According to PET-OMat-S (machine-learned potential), Rh2CuGe [#123] has a Hill-averaged shear modulus G_H of 59.99 GPa, a VRH Young's modulus of 162.6 GPa, a single-crystal elastic constant C11 of 299.1 GPa, a single-crystal elastic constant C12 of 96.84 GPa, a single-crystal elastic constant C13 of 163.1 GPa and a single-crystal elastic constant C33 of 235.0 GPa.

At the PET-OMat-S (machine-learned potential) level, Sn4Ge7C [#156] shows a Hill-averaged shear modulus G_H of 20.66 GPa, a VRH Young's modulus of 54.12 GPa, a single-crystal elastic constant C11 of 68.30 GPa, a single-crystal elastic constant C12 of 33.86 GPa, a single-crystal elastic constant C13 of 32.07 GPa and a single-crystal elastic constant C33 of 98.87 GPa.

At the GGA-PBEsol level, Sc2InAlN4 [P2/m] shows a Hill-averaged shear modulus G_H of 131.5 GPa, a VRH Young's modulus of 326.9 GPa, a VRH Poisson's ratio of 0.243, a longitudinal sound velocity v_l (polycrystalline) of 8.392 km/s and a transverse acoustic velocity v_T in polycrystalline form of 4.887 km/s.

According to MACE-MPA-0 (machine-learned potential), RbNaS [#187] has a Hill-averaged shear modulus G_H of 9.29 GPa, a VRH Young's modulus of 24.20 GPa, a single-crystal elastic constant C11 of 44.91 GPa, a single-crystal elastic constant C12 of 25.92 GPa, a single-crystal elastic constant C13 of 5.74 GPa and a single-crystal elastic constant C33 of 30.60 GPa.

According to GGA-PBEsol, Sn3Pb2Si3 [#156] has a Hill-averaged shear modulus G_H of 25.04 GPa, a VRH Young's modulus of 63.99 GPa, a single-crystal elastic constant C11 of 82.70 GPa, a single-crystal elastic constant C12 of 33.62 GPa, a single-crystal elastic constant C13 of 24.76 GPa and a single-crystal elastic constant C33 of 99.92 GPa.

According to GGA-PBEsol, Cs4RbAgO2Te [#123] has a Hill-averaged shear modulus G_H of 7.87 GPa, a VRH Young's modulus of 20.85 GPa, a single-crystal elastic constant C11 of 34.67 GPa, a single-crystal elastic constant C12 of 8.74 GPa, a single-crystal elastic constant C13 of 13.06 GPa and a single-crystal elastic constant C33 of 40.41 GPa.

According to PET-OMAD-S (machine-learned potential), MgLaCu2 [#194] has a Hill-averaged shear modulus G_H of 21.32 GPa, a VRH Young's modulus of 57.53 GPa, a single-crystal elastic constant C11 of 88.29 GPa, a single-crystal elastic constant C12 of 48.14 GPa, a single-crystal elastic constant C13 of 51.04 GPa and a single-crystal elastic constant C33 of 95.92 GPa.

At the GGA-PBEsol level, CuIn4AlSe8 [#111] shows a Hill-averaged shear modulus G_H of 17.88 GPa, a VRH Young's modulus of 45.49 GPa, a single-crystal elastic constant C11 of 47.76 GPa, a single-crystal elastic constant C12 of 25.43 GPa and a single-crystal elastic constant C13 of 26.45 GPa.

According to GGA-PBEsol, NaAgTe [P63/mmc] has a Hill-averaged shear modulus G_H of 13.72 GPa, a VRH Young's modulus of 35.88 GPa, a single-crystal elastic constant C11 of 92.27 GPa, a single-crystal elastic constant C12 of 53.17 GPa and a single-crystal elastic constant C13 of 16.21 GPa.

According to GGA-PBEsol, ZnAlNO [#29] has a Hill-averaged shear modulus G_H of 75.67 GPa, a VRH Young's modulus of 197.7 GPa, a VRH Poisson's ratio of 0.306, a longitudinal sound velocity v_l (polycrystalline) of 7.663 km/s and a transverse acoustic velocity v_T in polycrystalline form of 4.051 km/s.

At the MACE-MPA-0 (machine-learned potential) level, TiNbAl4 [#216] shows a Hill-averaged shear modulus G_H of 91.65 GPa, a VRH Young's modulus of 231.4 GPa, a single-crystal elastic constant C11 of 281.2 GPa, a single-crystal elastic constant C12 of 103.0 GPa, a single-crystal elastic constant C44 of 93.38 GPa and a VRH Poisson's ratio of 0.263.

According to GGA-PBEsol, HgZn4SSe4 [R3m] has a Hill-averaged shear modulus G_H of 25.15 GPa, a VRH Young's modulus of 66.60 GPa, a single-crystal elastic constant C11 of 99.65 GPa, a single-crystal elastic constant C12 of 43.39 GPa and a single-crystal elastic constant C13 of 41.02 GPa.